{"compound": "monoclinic Nb₂Ti₃C₅", "space_group": "C2/m, #12", "method": "SevenNet-l3i5 (machine-learned potential)", "remark": "without LO-TO splitting", "top optical phonon [cm-1]": 689}
{"compound": "BaAl2S4", "space_group": "P4/nbm", "method": "DFT-PBEsol", "remark": "without LO-TO splitting", "top optical phonon [cm-1]": 512}
{"compound": "orthorhombic TiV₂C₂", "space_group": "Immm, #71", "method": "MACE-MPA-0 (machine-learned potential)", "remark": "without LO-TO splitting", "top optical phonon [cm-1]": 655}
{"compound": "TaV2Co5", "space_group": "I4/mmm", "method": "MACE-MPA-0 (machine-learned potential)", "remark": "without LO-TO splitting", "top optical phonon [cm-1]": 256}
{"compound": "monoclinic AuAg₆Zn₂", "space_group": "C2/m, #12", "method": "PET-OMat-S (machine-learned potential)", "remark": "without LO-TO splitting", "top optical phonon [cm-1]": 175}
{"compound": "tetragonal Ag₂ZnIn", "space_group": "I4/mmm, #139", "method": "PET-OMat-S (machine-learned potential)", "remark": "without LO-TO splitting", "top optical phonon [cm-1]": 136}
{"compound": "tetragonal Rb₂CdSnTe₄", "space_group": "I4̄2m, #121", "method": "DFT-PBEsol", "remark": "without LO-TO splitting", "top optical phonon [cm-1]": 187}
{"compound": "Ti6MoCo5", "space_group": "Immm", "method": "EAM (force field)", "remark": "without LO-TO splitting", "top optical phonon [cm-1]": 298}
{"compound": "monoclinic Ba₃Sc₂Bi₄", "space_group": "C2/m, #12", "method": "DFT-PBEsol", "remark": "without LO-TO splitting", "top optical phonon [cm-1]": 237}
{"compound": "tetragonal CaCoF₄", "space_group": "I4₁/a, #88", "method": "DFT-PBEsol", "remark": "without LO-TO splitting", "top optical phonon [cm-1]": 464}
{"compound": "hexagonal HfZrSn", "space_group": "P6̄2m, #189", "method": "PET-OMat-S (machine-learned potential)", "remark": "without LO-TO splitting", "top optical phonon [cm-1]": 218}
{"compound": "Ni7Cu2", "space_group": "P-62m", "method": "EAM (force field)", "remark": "without LO-TO splitting", "top optical phonon [cm-1]": 280}